DFT results

Compound; Symmetry; System; Theory; Remark; Result
PbBi2Te4; R-3m, #166; gap: HSE06, wavelength: 193, period: 100, width: 30, height: 150; an index that was given by hand; with an index that was given by hand; "WGP ER (λ = 193 nm) 7.7 dB; wire-grid transmittance T at λ = 193 nm 21 %; refractive index n of the film at 193 nm 1.00; film extinction coefficient at 193 nm 1.43"
Ba4GaO (112); Cmcm, #63; -; r2SCAN; -; surface energy σ 0.23 J/m²
AgZnInTe3; Cm; -; r2SCAN; -; "calculated density 5.77 g/cm³; decomposition energy ΔE_d (compound minus competing phases) 15 meV/atom; cohesion energy 2.68 eV/atom"
Li2GeSe3 (010); Cmc21, #36; -; r2SCAN; -; surface energy σ 0.29 J/m²